Formula & Case & Theory & Remark & PKa at 25 °C \\
\hline
loss of H⁺ from the neutral complex [ZrCl(OH)3(H2O)2] to give [ZrCl(OH)4(H2O)]⁻ in water & - & DLPNO-CCSD(T)/CBS//B3LYP-D4 plus ωB97M-V/SMD solvation with no outer waters and a literature proton hydration energy & the same calculation in ωB97M-V/SMD missed its lab check; the method's mean absolute error on like measurements is 4.4 log units & 8.7 \\
[La(H2PO4)(H2O)8]²⁺ = [La(HPO4)(H2O)7]⁺ + H2O + H⁺ (aqueous) & ligand, in any protonation state: phosphate & PBE0-D3(BJ)/SMD//B3LYP-D4 with 12 explicit outer waters & the same calculation in ωB97M-V/SMD missed its lab check; the method's mean absolute error on like measurements is 2.2 log units & 1.2 \\
the aqueous equilibrium C6H13NO4 ⇌ C6H12NO4⁻ + H⁺ & ligand, in any protonation state: bicinate & r²SCAN-D4/SMD//B3LYP-D4 with no outer waters and a literature proton hydration energy & the same calculation in ωB97M-V/SMD missed its lab check; the method's mean absolute error on like measurements is 3.4 log units & 11.8 \\
[Ga(C3H3O4)(H2O)5]²⁺ = [Ga(C3H2O4)(H2O)4]⁺ + H2O + H⁺ (aqueous) & ligand, in any protonation state: malonate & r²SCAN-D4/SMD//B3LYP-D4 with no outer waters and a literature proton hydration energy & the same calculation in ωB97M-V/SMD missed its lab check; the method's mean absolute error on like measurements is 4.0 log units & -3.3 \\